We ran SCAN on rhombohedral Nb3Cr3Ga2 (R32, #155) (remark: doubtful: it includes the strain energy of another functional's geometry) and found that its energy of mixing from Cr3Ga and Nb3Ga in the Pm-3n structure is 85.81 meV/atom.